HfNi2As2 (space group P-3m1), (11-20) slab, film thickness 5.9 Å; HISS; calculated band gap: 0.00 eV
K4In4AsP3 (space group P1); hybrid DFT (HSE06); calculated band gap: 1.06 eV